According to DFT (LDA), AsP2Te6Tl [#4] (remark: doubtful: it includes the strain energy of another functional's geometry) has a heat of formation of 0.07 eV per atom.
At the hybrid DFT (HSE06) level, Cs5AuAsP [R-3m] (R-3m order with 0% unlike pairs) shows a heat of formation of -0.37 eV per atom.
At the WC level, HfO7Sr3Ti [#107] (remark: doubtful: it includes the strain energy of another functional's geometry) shows a heat of formation of -3.48 eV per atom.
According to DFT-PBEsol, Br6GeSbTl [#149] has a heat of formation of -0.78 eV per atom.
At the SOGGA level, CoFeSe [#164] (remark: doubtful: it includes the strain energy of another functional's geometry) shows a heat of formation of 0.00 eV per atom.
At the PET-OMat-S (machine-learned potential) level, Ga2LaLuNi4 [#187] shows a heat of formation of -0.54 eV per atom.
At the DFT-PBEsol level, GaNiPdSiSr [#28] shows a heat of formation of -0.64 eV per atom.
At the hybrid DFT (HSE06) level, Ge2Hf2Nb [#127] shows a heat of formation of -0.78 eV per atom.